Computed values

* gas-phase reaction TiCp(OtBu)3 → TiCp(OH)(OtBu)2 + Me2C=CH2: PBE0-D3(BJ) imaginary frequency of the transition state (absolute value) 1045 cm-1, TS C-H bond distance (cleaving bond) 1.201 Å, TS O-C bond distance (cleaving bond) 2.317 Å, O···H separation in the TS structure for the nascent bond 1.536 Å